Calculated properties

gaseous Ga(O2CH), name: (formato)gallium by G0W0@ωB97X-D3(BJ)//ωB97X-D3(BJ) -> binding energy of occupied level 1 (counted from the highest, with levels of like energy grouped) 9.5 eV